formula, space group, case, method, remark, result
MgO, No. 225, "N–vacancy complex (N_O–V_O), charge 0, spin 1/2, about C2v symmetry, nucleus: Mg with 5 O at 2.02 to 2.10 Å, 3.12 Å from the atom with the most spin, mean of 2 alike", DFT-HSE06, the isotropic part lacks core polarization, isotropic ²⁵Mg hyperfine coupling a -12.2 MHz; axial ²⁵Mg hyperfine coupling b (A∥ = a + 2b) -1.41 MHz
wurtzite AlN, No. 186, "C replacing Al, charge +1", HSE06 (partly with r2SCAN force constants) + T-matrix, not checked against measurements; the defect's scattering is probably a little low; a charged defect's resonance can depend on the cell's size, "lowest resonant phonon-scattering frequency (sharp or broad, from the scattering phase shifts) 9.7 THz"
bare (10-10) surface of wurtzite ZnO, -, "recoil ejection of O from the surface, kick along the outward normal to the O atom, which has 4 O-Zn bonds to the surface and lies 0.99 Å below the highest atom, 1.34 nm² cell at 0 K", r2SCAN molecular dynamics, not checked against measurements, threshold recoil energy 7.81 eV; ratio of the threshold recoil energy to the frozen-atom removal energy 1.13
β-Si3N4(0001) with 6.0 NH2/nm² and 6.0 NH/nm², -, "loss peak (mostly the antisymmetric N-H stretch of weakly hydrogen-bonded NH2 bonded to Si) in the infrared difference spectrum (after less before, reacting groups only, field normal to the surface, 20 cm-1 line width) of the step Ru(chd)(CO)3 → Ru(chd)(CO)2* + CO (chd = 1,3-cyclohexadiene), 1.5 nm² cell", r2SCAN+rVV10, not checked against measurements; the product may have lower forms, "infrared intensity lost (per cell, as that of one line of the same height) 14 km/mol"
amorphous ternary oxide containing gallium and zinc in a mole ratio of 1 to 1, -, "Zn atom (bonded to 4 O; 2.38 Å from the defect) at interstitial H (charge -1; as a hydroxyl; nearest metals Zn at 2.2 Å, Zn at 2.3 Å, Zn at 2.4 Å, Zn at 2.5 Å and Zn at 2.8 Å)", HSE06 on r2SCAN geometries, such values missed their lab check; a learned potential made the glass; metals trap two of the electrons; includes a lasting rearrangement of the glass, quadrupole coupling C_Q of ⁶⁷Zn -10.9 MHz
ZrSiO4, I41/amd, "N on O's site, charge +2, spin 1/2, about C1 symmetry", DD-PBE0 on HSE06 geometries, "a lower, rearranged state exists", net spin on all the N atoms 0.81 electrons; net spin on all the O atoms 0.19 electrons; net spin on all the Si atoms 0.01 electrons; net spin on all the Zr atoms 0.00 electrons
"Sc,W-codoped polar orthorhombic ZrO2 (Pca2₁) with 12.5% Sc and 6.25% W on the cation sites", -, "stress-free, one quasi-random Zr26Sc4W2O64 cell", r2SCAN+rVV10, -, volume per cation site 33.62 Å³; mean polar displacement of the anions from their fluorite sites 0.271 Å
CH3CH(CH3)NCHCNCH(CH3)CH3 adsorbed on Co/Si-terminated CoSi(100) precovered with 12.8 Si per nm², -, 1.56 nm² cell, rev-vdW-DF2, -, shortest bond from adsorbate N to surface Si 1.79 Å; shortest bond from adsorbate C to surface Si 1.90 Å; longest C-C bond length within the adsorbate 1.53 Å; longest C-N bond length within the adsorbate 1.47 Å